DFT results

Q: What does DFT-PBEsol give for BiNiZr (space group F-43m)?
A: The electronic density of states near the Fermi level (within about 0.4 eV) is 0.663 states/eV per atom.

Task: estimate the DFT (LDA) result for Ni2B (space group I4/mcm).
Answer: electronic density of states near the Fermi level (within about 0.4 eV) 0.647 states/eV per atom

Task: estimate the mBEEF result for Mg4IrRh3 (space group R-3m).
Answer: electronic density of states near the Fermi level (within about 0.4 eV) 0.668 states/eV per atom

Task: estimate the DFT-PBEsol result for a Zn-for-In substitution in GeIn2Pd5 (space group Pbam) (substituted fraction x = 1/8).
Answer: electronic density of states near the Fermi level (within about 0.4 eV) 0.373 states/eV per atom

Q: What does DFT-r2SCAN give for a neutral vacant Nb site (site 1 of 2) in C3NNb6 (space group R3) (simulation box of 40 atoms)?
A: The electronic density of states near the Fermi level (within about 0.4 eV) is 0.431 states/eV per atom.

Q: What does HISS give for an Al-for-B substitution (8-fold site) in B6CaW2 (space group Immm) (substituted fraction x = 1/18)?
A: The electronic density of states near the Fermi level (within about 0.4 eV) is 0.230 states/eV per atom.

Task: estimate the vdW-DF3-opt2 result for a Mn-for-Ru substitution in RuTa2W2 (space group I4/mmm) (substituted fraction x = 1/5).
Answer: electronic density of states near the Fermi level (within about 0.4 eV) 0.672 states/eV per atom

Task: estimate the DFT (LDA) result for a neutral Y interstitial in YScSe2 (space group P4/mmm) (32-atom cell) (remark: doubtful: a label or description may not fit the structure that was computed).
Answer: electronic density of states near the Fermi level (within about 0.4 eV) 0.537 states/eV per atom